Computed values

magnesium-doped tetragonal ZrO$_{2}$ (space group P42/nmc) with Mg on 6.25% of its cation sites and compensating vacancies on 3.12% of its O sites, on a (001) polar-phase template at 0% epitaxial strain, in its own energetically favored orientation, one Zr$_{30}$Mg$_{2}$O$_{62}$ quasirandom configuration | r²SCAN+rVV10 | mean bond length of Mg 2.061 Å
a free-standing (101) film of 8 cation layers cut from polar orthorhombic (Pca21) Hf0.5Zr0.5O2, polar axis c, Hf and Zr in alternate planes, with 1 HF taken up on each face per 37 Å² cell | LDA on r²SCAN+rVV10 geometries (remark: not checked against measurements; includes the effect of the field from its faces' net charge; it may have no barrier to the lower form; only metastable) | excess energy per surface area (mean of both faces, relative to the crystal and free HF at 0 K) 0.757 J/m² | energy relative to the bulk monoclinic (P21/c) phase and free HF at 0 K 260.8 meV per cation
a-InZnO (In:Zn = 2:1), Zn atom (with a share of the trapped electrons; neighbours O at 1.89, 1.90 and 2.01 Å; nearest metal In at 2.73 Å; 2.32 Å from the defect) at interstitial H (charge -1; as a hydroxyl; nearest metals Zn at 2.3 Å, Zn at 2.4 Å, Zn at 2.7 Å, In at 2.7 Å and In at 3.0 Å) | LAK on r²SCAN geometries (remark: such values missed their lab check; a learned potential made the glass; it may ionize in a larger cell; metals trap two of the electrons, and in HSE06 such forms are almost never as stable as charge +1) | quadrupole coupling C_Q of ⁶⁷Zn -30.0 MHz | field-gradient asymmetry η 0.83
Ga dangling bond back-bonded to three N atoms near the Si$_{3}$N$_{4}$/GaN(1$\bar{1}$00) interface, within GaN, 0.6 Å from interface no. 1 | HSE (remark: one site in one model; shallow levels aren't counted) | stable charge with the Fermi level at the VBM of GaN 1 e | stable charge with the Fermi level at the CBM of GaN 0.00 e
•N≡Ga3 dangling bond with the N replaced by S, near the interface of SiO$_{2}$ on polar-face Al$_{0.25}$Ga$_{0.75}$N, 1.1 Å from the SiO$_{2}$/N-face Al$_{0.25}$Ga$_{0.75}$N(000$\bar{1}$) interface (interface 2), on the Al$_{0.25}$Ga$_{0.75}$N side | TASK (remark: one site in one model; a metastable level in HSE06; the same calculation in HSE06 missed its lab check) | transition level above valence band of Al0.25Ga0.75N (+1/0) 0.07 eV
gas-phase reaction Ni(CH$_{2}$CHCH$_{2}$)$_{2}$ + CH$_{3}$SH → Ni(CH$_{2}$CHCH$_{2}$)(CH$_{3}$S) + CH$_{3}$CHCH$_{2}$ | ωB97M-V//ωB97X-D3(BJ) (remark: this method missed its lab check on transition metals' reaction enthalpies) | reaction enthalpy at 298 K 10.3 kJ/mol | Gibbs energy of reaction at 100 °C and 1 bar 2.6 kJ/mol | Gibbs energy of reaction at 200 °C and 1 bar 0.7 kJ/mol | Gibbs energy of reaction at 300 °C and 1 bar -1.0 kJ/mol | Gibbs energy of reaction at 400 °C and 1 bar -2.6 kJ/mol
gaseous InMe(OEt), name: ethoxo(methyl)indium | binary-encounter-Bethe (BEB) theory on Hartree-Fock orbitals with an ωB97M-V threshold (remark: this method missed its lab check) | peak total electron-impact ionization cross section 14.1 Å²
monoclinic ZrO$_{2}$, Ir$_\text{Zr}$, total magnetic moment 1 μB for q = -2 and 0 μB for q = -3 | DD-r²SCAN (remark: one charge is never the lowest (negative U); such values missed their lab check) | vertical emission energy if radiative (electron capture at charge -2) 0.64 eV | vertical photoionization energy (electron release from charge -3) 2.50 eV